Q: What does rev-vdW-DF2 give for the reaction Ta((CH3)3CN)(N(CH3)2)(NH3)* → Ta((CH3)3CN)(N(CH3)2)* + NH3* on N-terminated ε-TaN(10-11)?
A: The Ta–N distance in the transition state, breaking bond is 3.49 Å, the magnitude of the TS imaginary frequency with the slab atoms held fixed is 117 cm-1, the net Bader charge of the adsorbate at the transition state is -0.30 e and the zero-point energy contribution to the forward activation barrier is -0.06 eV.

Q: What does HSE06 on r²SCAN geometries give for a Zn atom (bonded to 4 O; 3.08 Å from the defect) at an O vacancy holding one H (charge -1; as H on metal; the missing O was bonded to 1 In and 3 Zn; nearest metals Zn at 1.5 Å, Zn at 1.8 Å, In at 2.0 Å, Zn at 2.5 Å and Zn at 3.1 Å) in amorphous oxide of In and Zn in the atomic ratio 1:3 (remark: such values missed their lab check; a learned potential made the glass; it may ionize in a larger cell; metals trap two of the electrons, and in HSE06 such forms are almost never as stable as charge +1)?
A: The C_Q(⁶⁷Zn) is 15.7 MHz.

Q: What does PBEsol + spin-orbit coupling + Boltzmann transport give for fluorite AuAl2(110) with 7.8 O atoms per nm², deposited at random and annealed (mean over 2 configurations, 153 Å² surface unit cell) (remark: the same calculation in r2SCAN missed its lab check on pure metals; the bare face reconstructs in this cell)?
A: The diffuse scattering fraction 1 - p (0 for specular scattering) is 0.856, the surface-scattering contribution to the resistivity–thickness product per surface, thick-film limit, averaged over current directions is 17.07 μΩ cm nm, the surface-scattering contribution to the resistivity–thickness product per surface, thick-film limit, current along [1-10] is 19.67 μΩ cm nm and the surface-scattering contribution to the resistivity–thickness product per surface, thick-film limit, current along [001] is 14.45 μΩ cm nm.

Task: estimate the r²SCAN + Boltzmann transport result for N-adsorbed fcc Cu(110), 1 N atom per simulation cell (108 Å² surface supercell) (remark: this method missed its lab check).
Answer: diffuse scattering fraction 1 - p (0 for specular scattering) 0.515, surface-scattering contribution to the resistivity–thickness product per surface, thick-film limit, averaged over current directions 6.78 μΩ cm nm, surface-scattering contribution to the resistivity–thickness product per surface, thick-film limit, current along [1-10] 6.10 μΩ cm nm, surface-scattering contribution to the resistivity–thickness product per surface, thick-film limit, current along [001] 7.46 μΩ cm nm, σ_diff per defect 44.0 Å² and Δ(ρt)/nd with nd in nm⁻² (clean surface as reference) 5.79 μΩ cm nm

Q: What does r²SCAN+rVV10 give for polar Pca2₁ ZrO2 with cation-site Sc and anion-site F fractions of 3.12% and 1.56% respectively (cell and ions relaxed to zero stress, single Zr31ScO63F SQS cell)?
A: The Bader charge of Sc (average) is 2.14 e, the Bader charge of Zr (average) is 2.69 e, the Bader charge of O (average) is -1.34 e and the Bader charge of F (average) is -0.82 e.

Q: What does HSE06 give for a Ga substitutional adjacent to a N substitutional (Ga_Si–N_Si) in c-silicon (most stable configuration of each charge state)?
A: The minimum principal component of the elastic dipole tensor for q = 0 (positive = expansive) is -13.5 eV, the intermediate eigenvalue of the elastic dipole tensor in charge state 0 (positive for lattice expansion) is -13.5 eV and the P1 in the 0 charge state (elastic dipole principal values ordered P1 ≥ P2 ≥ P3, positive for dilatation of the crystal) is -6.3 eV.

Task: estimate the ωB97M-V/SMD//B3LYP-D4 result for the first transition state in the aqueous oxidation of the Si-Ge bond of Si(SiH3)2(OH)-GeH3 (a cluster model of SiGe) by HO2⁻ (3 further explicit waters, etchant at 1 mol/L, multistep oxidation; at this point: Si-O forms).
Answer: bond order (Wiberg) of the Si–Ge linkage to the departing fragment 0.87, central Si atomic charge (IAO) 0.63 e, IAO charge on the leaving Ge 0.11 e and Wiberg bond order (WBO) of the forming silicon–oxygen bond 0.17

Task: estimate the transition-state theory on r²SCAN+rVV10 (no better than guessing on published processes) result for the initial uptake of dicarbonyl(cyclopentadienyl)(ethyl)ruthenium after the inhibitor bis(dimethylamino)dimethylsilane (100 Pa; a layer with a one-molecule gap in each cell wherever it stays, which leaves SiOCH with none) on pristine Cu(111) against a methylated amorphous SiO2 model of SiOCH bearing 2.8 Si-CH3 and 1.4 OH groups per nm² (at 10 Pa precursor) (remark: this method missed its lab check on sticking probabilities; first steps on ideal surfaces, not a film's selectivity; one patch of a glass that a learned potential made; the limits are for a further step that takes 1 s or no time; the slab may have a lower form; this approach missed its lab check on selectivity; uptake on Cu(111) may be too low).
Answer: lower limit of log10 of the uptake-rate ratio Cu(111)/SiOCH at 150 °C 10.4, lower limit of log10 of the uptake-rate ratio Cu(111)/SiOCH at 250 °C 5.3, lower limit of log10 of the uptake-rate ratio Cu(111)/SiOCH at 350 °C 3.7, upper limit of the common logarithm of the uptake rate on Cu(111) divided by that on SiOCH, 150 °C 15.0, upper limit of the common logarithm of the uptake rate on Cu(111) divided by that on SiOCH, 250 °C 12.2 and upper limit of the common logarithm of the uptake rate on Cu(111) divided by that on SiOCH, 350 °C 10.0